DFT results

| Compound | Symmetry | Case | Functional | Remark | Result |
|---|---|---|---|---|---|
| CdCu2O3 | Pmmn | - | HSE06 | - | DOS within ~0.4 eV of E_F 0.204 states/eV per atom |
| Mg4Pd3AuAl2 | C2 | - | WC | - | DOS within ~0.4 eV of E_F 0.358 states/eV per atom |
| Pd2PtSn | P4/mmm | - | HSE06 | - | DOS within ~0.4 eV of E_F 0.248 states/eV per atom; highest zone-center phonon frequency of the computed cell 207.7 1/cm; Pt3Sn–Pd3Sn mixing energy (Pm-3m endmembers as reference) -7.415 meV per atom |
| Mg4La2ZnHg3 | Amm2 | - | r2SCAN | - | DOS within ~0.4 eV of E_F 0.679 states/eV per atom; highest zone-center phonon frequency of the computed cell 262.8 1/cm |
| FeCo3Ni2Zn2N2 | Fmmm | - | HSE06 | - | DOS within ~0.4 eV of E_F 0.168 states/eV per atom; spin polarisation near the Fermi level -29.92 %; maximum spin magnetic moment on a single atom 2.833 Bohr magnetons |
| CdPb3Se4 | Pm-3m | - | LDA | - | DOS within ~0.4 eV of E_F 0.186 states/eV per atom |
| TaNb7AlGaGe2 | P1 | - | r2SCAN | - | DOS within ~0.4 eV of E_F 0.658 states/eV per atom; highest zone-center phonon frequency of the computed cell 398.4 1/cm; Ta8AlGaGe2–Nb8AlGaGe2 mixing energy (P422 endmembers as reference) -0.060 meV per atom |
| W2InGaO8 | Imm2 | - | HISS | doubtful: a missing or small moment may come from starting with too little spin, or none | DOS within ~0.4 eV of E_F 0.163 states/eV per atom |
| V4NiPd | P2/m | - | PBEsol | - | DOS within ~0.4 eV of E_F 1.047 states/eV per atom; highest zone-center phonon frequency of the computed cell 312.1 1/cm; V2Pd–V2Ni mixing energy (Fmmm endmembers as reference) 1.385 meV per atom |
| CuInSiGeO6 | R3 | - | r2SCAN+rVV10 | - | DOS within ~0.4 eV of E_F 0.584 states/eV per atom |
| Sr2PtZnN | P4/mmm | - | PBEsol | - | DOS within ~0.4 eV of E_F 0.597 states/eV per atom; highest zone-center phonon frequency of the computed cell 911.8 1/cm |
| Pb4Hg2S3Se3 | C2/m | - | r2SCAN | - | DOS within ~0.4 eV of E_F 0.098 states/eV per atom |
| Zr2Sn | P4/nmm | - | HSE12s | - | DOS within ~0.4 eV of E_F 0.680 states/eV per atom |
| Cs2RuBr2Cl4 | I4/mmm | - | r2SCAN+SOC | - | DOS within ~0.4 eV of E_F 0.352 states/eV per atom; maximum spin magnetic moment on a single atom 1.500 Bohr magnetons; maximum absolute site-resolved orbital moment m_orb 0.315 Bohr magnetons |
| BaGa3Si | I4mm | - | PBEsol | - | DOS within ~0.4 eV of E_F 0.267 states/eV per atom; Hill shear modulus 41.59 GPa; Hill-averaged Young's modulus 101.3 GPa; elastic modulus C11 101.1 GPa; elastic modulus C12 43.21 GPa; elastic modulus C13 35.68 GPa |
| LaAgHgGa2 | F222 | - | r2SCAN | - | DOS within ~0.4 eV of E_F 0.378 states/eV per atom; highest zone-center phonon frequency of the computed cell 234.3 1/cm |
| YMgB4 | P6/mmm | SL with (m, n) = (2, 2) | r2SCAN | - | DOS within ~0.4 eV of E_F 0.276 states/eV per atom |
| Zr4CuPdAs6 | I-42m | - | r2SCAN+SOC | - | DOS within ~0.4 eV of E_F 0.377 states/eV per atom |
| Pb3Si5Ge8 | R3m | - | r2SCAN+rVV10 | - | DOS within ~0.4 eV of E_F 0.131 states/eV per atom |
| LaAgPt2Zn2 | Cccm | - | LDA (VWN) | - | DOS within ~0.4 eV of E_F 0.450 states/eV per atom |
| ZrNb2ReS8 | P3m1 | +1.6% biaxial strain in the (0001) plane | v2-sregTM | - | DOS within ~0.4 eV of E_F 0.601 states/eV per atom |
| Zr5S2Se6Te2 | P3m1 | - | optB88-vdW | - | DOS within ~0.4 eV of E_F 0.257 states/eV per atom |
| TiVPd8 | P4/m | - | PBEsol | - | DOS within ~0.4 eV of E_F 0.987 states/eV per atom; spin polarisation near the Fermi level 0.66 %; TiPd4–VPd4 mixing energy (I4/m endmembers as reference) 3.123 meV per atom |
| V2MoTe6 | C2/m | - | HSE06 | - | DOS within ~0.4 eV of E_F 0.262 states/eV per atom |
| RuAu | Fddd | - | WC | - | DOS within ~0.4 eV of E_F 1.119 states/eV per atom |
| W8AlC3 | P422 | - | r2SCAN | - | DOS within ~0.4 eV of E_F 0.482 states/eV per atom; highest zone-center phonon frequency of the computed cell 674.9 1/cm |
| Pt4Mg3In5 | P-43m | - | rev-vdW-DF2 | - | DOS within ~0.4 eV of E_F 0.455 states/eV per atom |
| In4PN2Sb | Pm | - | HSE06 | - | DOS within ~0.4 eV of E_F 0.107 states/eV per atom; highest zone-center phonon frequency of the computed cell 508.4 1/cm; In4N3Sb–In4P3Sb mixing energy (Pmm2 endmembers as reference) 32.50 meV per atom |
| La3Tl2Al | C2/m | - | LDA | - | DOS within ~0.4 eV of E_F 0.791 states/eV per atom |
| SrCaRh3Zn | R3m | - | PBEsol | - | DOS within ~0.4 eV of E_F 0.881 states/eV per atom; highest zone-center phonon frequency of the computed cell 243.0 1/cm; Sr2Rh3Zn–Ca2Rh3Zn mixing energy (R-3m endmembers as reference) 8.261 meV per atom |
| V2Cr3 | I4/mmm | - | HSE06 | - | DOS within ~0.4 eV of E_F 0.559 states/eV per atom |
| SrInBi2 | C2/m | - | PBEsol | - | DOS within ~0.4 eV of E_F 0.455 states/eV per atom |